Calculated properties

compound, theory, reactant Al-P distance to the leaving group [Å], total Wiberg-Mayer bond order to the dissociating ligand, relaxed stretching force constant of the bond being broken [N/m], sum of Bader atomic charges over the leaving ligand in the reactant [e], electronic dissociation energy to frozen fragments [kJ mol⁻¹]
gas-phase reaction AlF3(PMe3) → AlF3 + PMe3, PBE0-D3(BJ), 2.419, 0.57, 111, 0.11, 214